Ta3Mo4 (R3m) / MACE-MPA-0 (machine-learned potential) / ΔH$_f$: -0.14 eV/atom
YMn2Zn (R3m) / PET-OMat-S (machine-learned potential) / ΔH$_f$: -0.05 eV/atom
antiperovskite Mg$_3$NSb / PBEsol / ΔH$_f$: -0.69 eV/atom
strontium dithionate (SrS$_2$O$_6$) (R3) / MACE-MPA-0+D3(BJ) (machine-learned potential) / ΔH$_f$: -1.96 eV/atom
Ba$_3$Br$_5$Cl (Amm2) / PBEsol / ΔH$_f$: -2.42 eV/atom
K3RbGe2As4 (#8) / r2SCAN / ΔH$_f$: -0.52 eV/atom
Mg$_3$Sb$_2$O$_8$ (R$\bar{3}$m) / RPA@r2SCAN / ΔH$_f$: -2.16 eV/atom
GaAu$_2$Sr (R$\bar{3}$m) / mBEEF / ΔH$_f$: -0.72 eV/atom
AlCuSiSe$_4$ (I$\bar{4}$) / OFR2 / ΔH$_f$: -0.57 eV/atom
AlMo$_2$TiC$_2$ (P6$_3$/mmc) / vdW-DF3-opt1 / ΔH$_f$: -0.56 eV/atom
AgLaAs (P6$_3$/mmc) / HSE06 / ΔH$_f$: -0.93 eV/atom
AlInPAs (P3m1) / RPA@r2SCAN / ΔH$_f$: -0.50 eV/atom
AuLaBa$_2$ (P4/mmm) / PBEsol / ΔH$_f$: -0.21 eV/atom
Cs3TaTe2Po2 (Fmm2) / PBEsol+SOC (remark: doubtful: it includes the strain energy of another functional's geometry) / ΔH$_f$: -0.60 eV/atom
K$_4$RbCsTe$_2$H$_2$ (I4/mmm) / revTPSS / ΔH$_f$: -0.74 eV/atom
Sc$_3$S$_2$ (R$\bar{3}$m) / r2SCAN / ΔH$_f$: -1.72 eV/atom